* WTiSi2 [P-6m2], (010) surface, 8.9 Å film: DFT-LDA (remark: doubtful: it includes the strain energy of another functional's geometry) surface energy γ 2.5 J m-2
* InAlAsSb(11-20) surface [No. 156], 13.0 Å film: r²SCAN surface energy γ 0.5 J m-2
* Cu3Sn(0001) surface [No. 194], 4.2 Å film: vdW-DF-cx (remark: doubtful: it includes the strain energy of another functional's geometry) surface energy γ 1.3 J m-2
* KO4Br(001) surface [No. 88], 13.0 Å film: RPBE (remark: doubtful: it includes the strain energy of another functional's geometry) surface energy γ 0.1 J m-2
* Mg2STe [P3m1], (11-20) surface, 8.6 Å film: PET-MAD-S 1.6 (machine-learned potential) surface energy γ 0.4 J m-2
* TiBrCl(100) surface [No. 129], 11.5 Å film: PET-OMat-S+D3(BJ) (machine-learned potential) surface energy γ 0.3 J m-2
* TiCoNiAl [P4mm], (110) surface, 6.2 Å film: PET-OMat-S (machine-learned potential) surface energy γ 1.7 J m-2
* GePb3C3Sn(11-20) surface [No. 156], 9.9 Å film: r2SCAN+rVV10 (remark: doubtful: it includes the strain energy of another functional's geometry) surface energy γ 1.0 J m-2